We ran PBEsol+DMFT on Hf$_2$VS$_6$ (R$\bar{3}$) (+3% biaxial strain in the (0001) plane, other dimensions held) and found that its largest long-lived d-shell local moment in the paramagnetic state is 1.140 Bohr magnetons, its largest instantaneous d-shell magnetic moment is 1.921 Bohr magnetons and its quasiparticle mass enhancement is 2.118.